Simulation summary

When Cu2CdTiS4 (space group I-42m) is calculated with AM05 (remark: doubtful), the hole effective mass (harmonic mean over directions) is 1.070 m0.
We ran DFT (PBEsol) on GaRhF6 (space group R-3) (remark: doubtful) and found that its hole effective mass (harmonic mean over directions) is 5.732 m0.
We ran mTASK on barium yttrium tantalate (space group C2/m) (remark: doubtful) and found that its hole effective mass (harmonic mean over directions) is 3.810 m0.
When Mg2PbSe4 (space group I-42m) is calculated with DFT (PBEsol), the hole effective mass (harmonic mean over directions) is 0.341 m0, the G_VRH is 10.56 GPa, the polycrystalline Young's modulus (Hill) is 27.14 GPa, the second-order elastic constant C11 is 25.47 GPa and the second-order elastic constant C12 is 13.75 GPa.
When Na2LaBiTe2S2 (space group P2/m) is calculated with HSE06 hybrid DFT (remark: doubtful), the hole effective mass (harmonic mean over directions) is 0.492 m0.
When Rb2Ag2ThO4 (space group C2/m) is calculated with HSE12, the hole effective mass (harmonic mean over directions) is 1.722 m0, the G_VRH is 19.40 GPa, the polycrystalline Young's modulus (Hill) is 51.47 GPa, the highest Γ-point phonon frequency of the simulation cell is 633.7 cm⁻¹, the isotropic Poisson ratio (VRH) is 0.327 and the vL (polycrystal) is 3.437 km/s.
When MgAg2SiS4 (space group P-42m) is calculated with MVS, the hole effective mass (harmonic mean over directions) is 1.154 m0.
We ran PBEsol+D3(BJ) on SrBeSbH (space group P3m1) and found that its hole effective mass (harmonic mean over directions) is 0.728 m0.
When Zn3Be3Se5Te (space group P3m1) is calculated with TASK, the hole effective mass (harmonic mean over directions) is 0.393 m0.
We ran TASK on FrAgHgS2 (space group I-4m2) and found that its hole effective mass (harmonic mean over directions) is 0.856 m0.
We ran DFT (PBEsol) on Ga4AlP3As2 (space group R3m) and found that its hole effective mass (harmonic mean over directions) is 0.168 m0, its G_VRH is 47.55 GPa, its polycrystalline Young's modulus (Hill) is 118.8 GPa, its second-order elastic constant C11 is 151.0 GPa and its second-order elastic constant C12 is 47.59 GPa.
We ran rVV10 on Ge2F2IBr (space group Cc) and found that its hole effective mass (harmonic mean over directions) is 1.223 m0, its G_VRH is 9.15 GPa, its polycrystalline Young's modulus (Hill) is 23.17 GPa, its highest Γ-point phonon frequency of the simulation cell is 423.1 cm⁻¹ and its isotropic Poisson ratio (VRH) is 0.266.
We ran DFT (PBEsol) on Mg3CdO4 (space group P-6m2) (remark: doubtful) and found that its hole effective mass (harmonic mean over directions) is 0.994 m0.
When LaHgPO (space group P4/nmm) is calculated with SCAN+rVV10 (remark: doubtful: the gap is so narrow that the bands may be inverted), the hole effective mass (harmonic mean over directions) is 0.359 m0.
We ran DFT-LDA on Cd4TeSe3 (space group P-43m) and found that its hole effective mass (harmonic mean over directions) is 0.121 m0 and its energy of mixing ΔE_mix (reference states: CdTe and CdSe, both in space group F-43m) is 11.53 meV/atom.
When Li2Cd2BrCl5 (space group P1) is calculated with AM05, the hole effective mass (harmonic mean over directions) is 1.957 m0.
We ran DFT-LDA on MgZn3Se4 (space group P-43m) and found that its hole effective mass (harmonic mean over directions) is 0.276 m0, its G_VRH is 22.68 GPa, its polycrystalline Young's modulus (Hill) is 60.90 GPa, its second-order elastic constant C11 is 83.34 GPa and its second-order elastic constant C12 is 54.98 GPa.
We ran DFT-LDA on Ba2SrTeS2 (space group Cm) and found that its hole effective mass (harmonic mean over directions) is 0.454 m0.
We ran SG4 on CsInTe2 (space group I-4m2) and found that its hole effective mass (harmonic mean over directions) is 0.735 m0, its G_VRH is 12.14 GPa, its polycrystalline Young's modulus (Hill) is 30.73 GPa, its second-order elastic constant C11 is 47.72 GPa and its second-order elastic constant C12 is 7.19 GPa.
When Ga2Al5As2Sb5 (space group R3m) is calculated with TASK, the hole effective mass (harmonic mean over directions) is 0.202 m0.
When YAgSSe (space group P21) is calculated with r2SCAN meta-GGA, the hole effective mass (harmonic mean over directions) is 0.565 m0.
We ran MGGAC on ZnWN2 (space group P63/mmc) and found that its hole effective mass (harmonic mean over directions) is 0.653 m0.
We ran r2SCAN meta-GGA on Ga2SSe2 (space group I41md) and found that its hole effective mass (harmonic mean over directions) is 0.450 m0.
When LiAg2Al3O6 (space group C2/m) is calculated with AM05, the hole effective mass (harmonic mean over directions) is 1.600 m0.